Computed values

## GeHMe2(NMe2), 350 °C
B3LYP-D3(BJ) results
transition state energy E$_{TS}$ on the oxide surface: -0.08 eV
reaction energy on the oxide surface: -0.58 eV

## +0.5%-strained HO–Si–Si(O)–Cl dimer configuration
VASP (PBE, initial state) results
O 1s CLS: -0.33 eV
Si 2p core-level shift of the right atom: 0.74 eV

## H/Si$_1$Ge$_1$/H under 1% tensile strain at an electron density of 6×10¹² cm⁻²
Our DFT code (LDA, rigid bands) results
Stark shift of E$_g$: -18 meV
gate bias voltage: 1.20 V
CET: 2.10 nm

## strontium tin fluoride (Sr$_2$SnF$_6$) (Cmcm)
r2SCAN+rVV10 results
net magnetic moment μ: 0.0 μB/atom

## K$_2$PtF$_6$ (potassium hexafluoroplatinate) (P$\bar{3}$m1)
r2SCAN+rVV10 results
theoretical density: 5.05 g cm⁻³
energy relative to competing phases: -79 meV atom⁻¹
cohesive energy per atom: 3.89 eV/atom

## AlOF (aluminium oxyfluoride) (Pmn2$_1$)
HSE results
calculated E$_g$^dir: 6.48 eV

## TlSi$_2$P$_2$ (C2/m)
HSE results
calculated E$_g$: 0.2 eV

## Cu: the Cu(111) surface with 1 Cl, 2 O and 1 H added, structure 870d89
Our DFT code (PBEsol) results
E − E$_{initial}$: -0.54 eV

## hexagonal yttrium monoaluminate (P6$_3$/mmc), (11$\bar{2}$0) surface
r2SCAN+rVV10 results
surface energy: 1.3 J m⁻²

## dysprosium platinum arsenide (DyPtAs) (P6$_3$/mmc)
r²SCAN results
theoretical density: 11.96 g cm⁻³
energy relative to competing phases: -19 meV atom⁻¹
density of states at the Fermi level: 0.22 per eV per atom

## strontium calcium oxide (Sr$_2$Ca$_9$O$_{11}$) (C2/m)
r²SCAN results
theoretical density: 3.73 g cm⁻³
energy relative to competing phases: 20 meV atom⁻¹
cohesive energy per atom: 5.59 eV/atom

## Lu3Pt (Pnma)
r²SCAN results
formation energy: -0.8 eV/atom